DFT results

* a-HfO₂ between two TiN(001) contacts (5.2 extra O/nm²), Ti atom (bonded to 5 O at 1.86 to 2.17 Å and 1 N at 2.24 Å; 4.7 Å from the defect's centre; 2.2 Å into the amorphous HfO2 from the electrode's outer plane) at F on N's site (in the electrode's outer plane) in a stack: PBEsol ΔSCF on r2SCAN geometries (remark: atoms' shifts narrowly missed their lab check; one small model of the interface; the stack has a lower, rebuilt form; includes a wider rearrangement of the stack; atoms move off their sites; a final state screened by an electron from the metal, up to 1 eV under the poorly screened one) Ti 2p binding energy shift with respect to the same atom without the defect 0.46 eV, initial-state contribution to the Ti 2p core-level shift relative to the same atom without the defect 0.74 eV, final-state (screening) contribution to the Ti 2p binding energy shift relative to the same atom in the defect-free structure -0.28 eV
* anatase titanium dioxide [I4₁/amd], (Hᵢ + F_{O}) complex, charge +2, atom: Ti with 5 O at 1.87 to 1.94 Å and 1 F at 2.22 Å, 2.2 Å from the defect: PBEsol ΔSCF on r2SCAN geometries (remark: such values missed their lab check, which had only other elements) Ti 2p binding energy shift with respect to the pristine bulk 0.21 eV